{"compound": "CaB2ZrO6", "space_group": "R-3c", "method": "HISS+SOC", "softest optical mode frequency at q = 0 (negative if unstable) [1/cm]": 61.77}
{"compound": "IF3", "space_group": "Cmc21", "method": "PET-MAD-S 1.6+D3(BJ) (machine-learned potential)", "remark": "doubtful: it relaxed to a cell whose proportions differ from the given one's by over 8%", "softest optical mode frequency at q = 0 (negative if unstable) [1/cm]": 44.43}
{"compound": "La3AuIn2", "space_group": "P4/mmm", "method": "PBEsol", "softest optical mode frequency at q = 0 (negative if unstable) [1/cm]": 49.50}
{"compound": "SrNi₂As₂", "space_group": "I4/mmm, No. 139", "system": "biaxial ε_∥ = +1.5%, (100) plane", "method": "MACE-MPA-0 (machine-learned potential)", "softest optical mode frequency at q = 0 (negative if unstable) [1/cm]": -37.60}
{"compound": "Ni₇Zn", "space_group": "Fm3̄m, No. 225", "method": "PBEsol", "softest optical mode frequency at q = 0 (negative if unstable) [1/cm]": 141.2}
{"compound": "TiZrGe₂As₂", "space_group": "P4mm, No. 99", "method": "PBEsol", "softest optical mode frequency at q = 0 (negative if unstable) [1/cm]": 100.4}
{"compound": "HfTiN₂S", "space_group": "I4mm, No. 107", "system": "biaxial ε_∥ = +0.5%, (001) plane", "method": "LC-ωPBE+SOC", "softest optical mode frequency at q = 0 (negative if unstable) [1/cm]": 55.43}
{"compound": "TiWVC₃", "space_group": "P3m1, No. 156", "method": "PET-OMAD-S (machine-learned potential)", "softest optical mode frequency at q = 0 (negative if unstable) [1/cm]": 104.2}